Calculated properties

Crystal & Symmetry & Case & Theory & Remark & Result \\
\hline
Nb10CrRe & I4/mmm & - & WC & - & average DOS within approximately ±0.4 eV of the Fermi level 1.119 states/eV per atom \\
Hf3Rh6ZnGa2 & Immm & - & PBEsol & - & average DOS within approximately ±0.4 eV of the Fermi level 0.537 states/eV per atom; maximum zone-centre phonon frequency ω_max of the modelled cell 206.4 cm⁻¹ \\
Zr2AgAl & Cmmm & - & HSE06 & - & average DOS within approximately ±0.4 eV of the Fermi level 0.644 states/eV per atom \\
MoCo & P4/mmm & - & WC & - & average DOS within approximately ±0.4 eV of the Fermi level 0.813 states/eV per atom \\
La2InGa3Al4 & Amm2 & - & HSE06 & - & average DOS within approximately ±0.4 eV of the Fermi level 0.395 states/eV per atom; maximum zone-centre phonon frequency ω_max of the modelled cell 289.1 cm⁻¹; excess enthalpy over a mechanical mixture of I4/mmm LaGa2Al2 and I4/mmm LaIn2Al2 6.798 meV/atom \\
AuAg4In & Pm & - & N12 & - & average DOS within approximately ±0.4 eV of the Fermi level 0.275 states/eV per atom \\
Hg2SiGeTe2 & Pm & - & rVV10 & - & average DOS within approximately ±0.4 eV of the Fermi level 0.189 states/eV per atom; maximum zone-centre phonon frequency ω_max of the modelled cell 220.3 cm⁻¹; excess enthalpy over a mechanical mixture of P3m1 HgGeTe and P3m1 HgSiTe -1.066 meV/atom \\
HfTiNi4 & F-43m & - & HSE06 & - & average DOS within approximately ±0.4 eV of the Fermi level 0.588 states/eV per atom \\
YNiIn2 & Cmcm & - & optB88-vdW & - & average DOS within approximately ±0.4 eV of the Fermi level 0.499 states/eV per atom \\
La2SnPbO2 & P4mm & - & r2SCAN+rVV10 & doubtful & average DOS within approximately ±0.4 eV of the Fermi level 0.284 states/eV per atom \\
Sn13C & I-4m2 & - & r2SCAN & - & average DOS within approximately ±0.4 eV of the Fermi level 0.182 states/eV per atom \\
Mg4Mn4Si3Ge & I4mm & +1% uniaxial strain along [110] & HSE06 & not the ground state & average DOS within approximately ±0.4 eV of the Fermi level 0.282 states/eV per atom; spin polarization P close to the Fermi level -17.30 %; maximum local spin moment 4.169 μB \\